At the r2SCAN+rVV10 level, TiO2-terminated cubic perovskite-structured BaTiO3(001) covered by Cu(001) (remark: this method failed a lab check: a work of adhesion's change between two substrates) shows a W_sep of 1.34 J m⁻², a min(W_sep, 2γ_metal) of 1.34 J m⁻² and a contact angle θ of 110 °.
At the r2SCAN+rVV10 level, ζ-Fe2N-structured Mo2C(111) covered by Al(001) (remark: this method failed its lab check) shows a W_sep of 3.40 J m⁻², a min(W_sep, 2γ_metal) of 2.39 J m⁻² and a contact angle θ of 0 °.